Computed values

With Boltzmann equation in PET-MAD, on a structure that the potential relaxed and DFT didn't, with Hf's mass set to 27, we obtain for HfAl4C4 (P-3m1, no. 164) (temperature: 300, mass of: Hf, mass: 27.0) (remark: without scattering by electrons) a lattice thermal conductivity along b at 300 K by the Boltzmann equation in a learned potential, with one element's mass changed of 41.01 W/(m K) and a lattice thermal conductivity along c at 300 K by the Boltzmann equation in a learned potential, with one element's mass changed of 27.70 W/(m K).